DFT results

Q: What does r2SCAN shifted to the HSE06 gap+SOC give for Fr2LiScF6 (Fm-3m)?
A: The long-wavelength limit of the optical refractive index n∞ is 1.57, the optical permittivity ε_opt is 2.46, the optical constant n at 589 nm is 1.58, the V-number is 81, the E_onset (direct absorption, α = 1/μm) is 8.34 eV and the calculated absorption onset energy minus bandgap is 0.08 eV.

Q: What does r2SCAN+rVV10 shifted to the HSE06 gap give for orthorhombic Cs₂BeSiS₄ (Fddd, no. 70)?
A: The long-wavelength limit of the optical refractive index n∞ is 1.94, the optical permittivity ε_opt is 3.76, the optical constant n at 589 nm is 1.99, the long-wavelength birefringence is 0.084, the birefringence value (Δn) at λ = 589 nm is 0.092 and the V-number is 29.

Task: estimate the r2SCAN+U shifted to the HSE06 gap result for monoclinic MnSc₃O₇ (manganese scandium oxide) (P2₁, no. 4).
Answer: long-wavelength limit of the optical refractive index n∞ 2.53, optical permittivity ε_opt 6.42, optical constant n at 589 nm 2.98, long-wavelength birefringence 0.522, birefringence value (Δn) at λ = 589 nm 1.100 and E_onset (direct absorption, α = 1/μm) 1.81 eV

Task: estimate the r2SCAN+U+rVV10 shifted to the HSE06 gap result for monoclinic RbLiMnBr₄ (rubidium lithium manganese bromide) (P2₁/m, no. 11).
Answer: long-wavelength limit of the optical refractive index n∞ 1.75, optical permittivity ε_opt 3.06, optical constant n at 589 nm 1.78, long-wavelength birefringence 0.039, birefringence value (Δn) at λ = 589 nm 0.042 and V-number 33

Task: estimate the r2SCAN shifted to the HSE06 gap result for orthorhombic Ag₂MgF₄ (silver magnesium fluoride) (Cmmm, no. 65).
Answer: long-wavelength limit of the optical refractive index n∞ 1.56, optical permittivity ε_opt 2.45, optical constant n at 589 nm 1.59, long-wavelength birefringence 0.054, birefringence value (Δn) at λ = 589 nm 0.059 and V-number 36

Task: estimate the r2SCAN shifted to the HSE06 gap result for orthorhombic K₂TeOF₄ (Cmcm, no. 63).
Answer: long-wavelength limit of the optical refractive index n∞ 1.57, optical permittivity ε_opt 2.46, optical constant n at 589 nm 1.58, long-wavelength birefringence 0.023, birefringence value (Δn) at λ = 589 nm 0.023 and V-number 47

Task: estimate the r2SCAN+rVV10 shifted to the HSE06 gap result for orthorhombic Cs₂CuVS₄ (cesium copper vanadium sulfide) (Fddd, no. 70).
Answer: long-wavelength limit of the optical refractive index n∞ 2.21, optical permittivity ε_opt 4.90, optical constant n at 589 nm 2.42, long-wavelength birefringence 0.257, birefringence value (Δn) at λ = 589 nm 0.356 and E_onset (direct absorption, α = 1/μm) 2.67 eV

Q: What does r2SCAN shifted to the HSE06 gap give for trigonal NaLiGeF₆ (P312, no. 149)?
A: The long-wavelength limit of the optical refractive index n∞ is 1.38, the optical permittivity ε_opt is 1.90, the optical constant n at 589 nm is 1.38, the long-wavelength birefringence is 0.009, the birefringence value (Δn) at λ = 589 nm is 0.009 and the V-number is 110.